HSE06 ΔSCF on r²SCAN+rVV10 geometries predicts that a surface Hf atom (bonded to 6 O, and to N of the adsorbate; 1.6 Å below the adsorbate-free surface's top heavy atom) beside the adsorbed product of the step O-Ta(NMe2)4* + H2O → O-Ta(NMe2)3(OH)* + HNMe2 (earlier: Ta(NMe2)5 binds at O-H and loses NMe2 as HNMe2) on hydroxylated monoclinic HfO2(-111), with 2.3 terminal OH and 2.3 bridging OH per nm² (coverage 0.76 per nm²) (remark: its lab check passed, but had no case like this; the product may have lower forms; less sure for a transition metal in a compound) has a hafnium 4f7/2 core-electron binding energy shift (ΔCEBE) from the same level in the substrate of -0.09 eV.